rearranged form of amorphous SiO2 with OH, recoil ejection of H from the surface, single trajectory, topmost H bonded to 1 surface O atom and given 7.065 eV of kinetic energy along the outward normal, 1.45 nm² supercell, T = 0 K
functional: r2SCAN molecular dynamics
remark: a learned potential made the glass
attractive force drawing H back to the surface after 1.51 fs: 4.70 eV/Å
attractive force drawing H back to the surface after 3.28 fs: 5.38 eV/Å
attractive force drawing H back to the surface after 6.06 fs: 2.43 eV/Å
attractive force drawing H back to the surface after 11.09 fs: 0.56 eV/Å
attractive force drawing H back to the surface after 18.79 fs: 0.07 eV/Å